Simulation summary

Q: What does LAK + Boltzmann transport with a constant mean free path give for η-AuSn4 [Ccce] (r2SCAN-relaxed structure, c < a < b) (remark: the same calculation in r2SCAN missed its lab check)?
A: The low-field ordinary Hall constant at 295 K for a field applied along the a direction (positive if hole-like) is 0.319 ×10⁻¹⁰ m³/C, the ordinary low-field Hall coefficient R_H for B ∥ b at 295 K (negative for electrons) is -1.85 ×10⁻¹⁰ m³/C, the normal Hall coefficient at 295 K in a weak magnetic field parallel to c (negative for n-type conduction) is -1.25 ×10⁻¹⁰ m³/C and the low-field ordinary Hall constant at 295 K, averaged over field directions (positive if hole-like) is -0.930 ×10⁻¹⁰ m³/C.

Q: What does DFT-r2SCAN give for a Ga atom (bonded to 4 O; 2.78 Å from the defect) at interstitial H (charge -1; as a hydroxyl; nearest metals Ga at 2.4 Å, Zn at 2.6 Å, In at 2.7 Å, Ga at 2.8 Å and In at 2.9 Å) in amorphous InGaZnO_x (In/Ga/Zn molar ratio 3/2/1) (remark: such values missed their lab check; a learned potential made the glass; it may ionize in a larger cell; metals trap two of the electrons, and in HSE06 such forms are almost never as stable as charge +1)?
A: The ⁷¹Ga quadrupole coupling C_Q (eQV_zz/h) is -16.9 MHz and the electric field gradient asymmetry parameter is 0.24.

Q: What does DFT-r2SCAN give for copper (remark: not checked against measurements)?
A: The square of the Drude plasma energy, (ħω_p)² is 85.8 eV².

Q: What does r²SCAN+rVV10 give for a Zr atom (in Cl2Zr; bonded to 2 Cl, and to 3 Si of the surface) of reacted ZrCl4 (split into Cl2Zr (on Si) and 2 × Cl (on Si)) on bare Si(100), with buckled dimers (p(2×2)) (coverage 0.85 per nm²) (remark: other products may be lower)?
A: The length of the shortest zirconium–chlorine bond is 2.32 Å, the max. Zr-Cl bond distance is 2.33 Å, the shortest Zr–Si_surf bond distance is 2.63 Å, the longest adsorbate–surface Zr–Si bond is 2.98 Å and the vertical position with respect to the top non-H surface atom prior to adsorption is 1.4 Å.

Q: What does PBE0-D3(BJ) on r²SCAN+rVV10 geometries give for the reaction Ta-N + HF → Ta-F + H-N of one molecule with one Ta-N bond in amorphous Ta3N5 (at one 2.07 Å bond picked as typical, with the attacked Ta bonded to 5 N, and the leaving N to 3 Ta at angles of 103° and 121° to the bond) (remark: a learned potential made the glass; the molecule splits at another bond first; the attacked bond doesn't fully break)?
A: The theoretical band gap E_g of the simulation cell (Γ point, product) is 3.10 eV.

Task: estimate the DFT-r2SCAN result for an O dangling bond (backed by one Si) with added H near the interface of SiO2 on Si0.75Ge0.25(001) strained to Si (5.4 Å deep in a-SiO2, measured from interface 1) (remark: one site in one model; shallow levels aren't counted; a lower structure may be missing).
Answer: equilibrium defect charge state across the full band gap of Si0.75Ge0.25 0.00 e

Task: estimate the LAK on r²SCAN geometries result for an O atom (bonded to 2 Ga and 1 Zn at 1.86 to 1.99 Å) in amorphous InGaZnO_x (In/Ga/Zn molar ratio 1/3/6) (pristine, quenched model 3) (remark: such values missed their lab check; a learned potential made the glass).
Answer: electric quadrupole coupling constant C_Q of the O-17 nucleus 5.26 MHz

Q: What does DFT-r2SCAN give for Ge on La's site next to N on O's site in hexagonal La2O3 [P-3m1] (charge +2, at a 4-fold site of O, C1 symmetry, further mode above the host's phonon bands: the only one, largest on an O with 1 Ge, 3 La, 5 O and 1 N as neighbours) (remark: further local modes may be missing)?
A: The wave number within the harmonic approximation is 706 cm-1.

Q: What does r²SCAN + Boltzmann transport with a constant mean free path give for SrHg2In2 [I4/mmm] (r2SCAN structure) (remark: this method missed its lab check)?
A: The n_H(295 K) from the magnitude of the mean Hall coefficient is 3.22 ×10²² cm⁻³ and the μ_Hall/ℓ (T = 295 K, MFP ℓ in nm) is 1.32 cm²/(V s).

Task: estimate the PBE0-D3(BJ) result for the gas-phase reaction Ru(hfac)2(CO)2 → Ru(hfac)2(CO) + CO (hfac: hexafluoroacetylacetonato).
Answer: interatomic distance from ruthenium to the carbon atom of the leaving ligand in the reactant 1.873 Å, summed Wiberg-Mayer bond order to the departing ligand 1.02, k_rel (relaxed force constant) of the bond undergoing dissociation 298 N/m, q_Bader(LG), reactant (LG = leaving group) -0.06 e and D_e (frozen fragment geometries) 227 kJ mol⁻¹

Q: What does r²SCAN-D4//ωB97X-D3(BJ) give for gaseous TaF5(C2H4) (name: (ethylene)pentafluorotantalum) (remark: not checked against measurements; DFT may falsely share the charge between the ion's pieces)?
A: The adiabatic IP (cation fragments into a weakly bound complex) is 9.98 eV.

Q: What does PBEsol ΔSCF on r²SCAN+rVV10 geometries give for a surface Al atom (bonded to 5 O; 1.4 Å below the adsorbate-free surface's top heavy atom) beside reacted Ta(NMe2)5 (split into C8H24N4Ta (on Al and O) and C2H6N (on Al)) on pristine (0001) facet of α-phase Al2O3 (adsorbed at a surface density of 0.73 × 10¹⁴ per cm²) (remark: its lab check passed, but had no case like this; its calibration, in a metal, may not carry over; other products may be lower)?
A: The Al 2p3/2 binding energy (referenced to the vacuum level of the adsorbate-free surface, calibrated to one measured line) is 78.41 eV.

Task: estimate the DFT-r2SCAN result for an unsupported 1.71-nm-thick nanosheet with (001) faces, made of tantalum phosphide [I41md] (asymmetric slab of 12 atomic layers, Ta-terminated top surface) (remark: not checked against measurements; magnetic here, unlike the bulk, perhaps spuriously).
Answer: per-atom excess energy E_exc vs. bulk (0 K) 0.298 eV/atom and excess energy normalized by the nominal surface area at 0 K 2.59 J/m^2

Q: What does CCSD(T)//ωB97X-D3(BJ) give for gaseous MgMe(NH2) (name: amido(methyl)magnesium) (remark: not checked against measurements; the ion is at best metastable)?
A: The EA_ad is 0.14 eV and the vertical photodetachment energy of the anion is 0.58 eV.

Task: estimate the r²SCAN+rVV10 result for the band of the bend of OH bonded to Si (mixed with the Si-O stretch of OH bonded to Si; motion of the slab's own bonds; the higher in wavenumber of 2 such; one mode per cell) at the reacting site before the step O-H* + SiPh(OMe)3 → O-SiPh(OMe)2* + MeOH on amorphous SiO2 with 4.1 OH/nm² (cell area 1.5 nm²) (remark: one small patch, and a learned potential made the glass; less sure, as it couples to atoms that were held).
Answer: weight of the assigned motion in the band 61 %

Q: What does PBE0-D3(BJ) give for the gas-phase reaction Ru(PhEt)(tBu-dad) → Ru(PhEt) + tBu-dad (PhEt: ethylbenzene, tBu-dad: 1,4-di-tert-butyl-1,4-diazabutadiene)?
A: The interatomic distance from ruthenium to the nitrogen atom of the leaving ligand in the reactant is 2.012 Å, the summed Wiberg-Mayer bond order to the departing ligand is 1.56, the q_Bader(LG), reactant (LG = leaving group) is -0.57 e and the D_e (frozen fragment geometries) is 469 kJ mol⁻¹.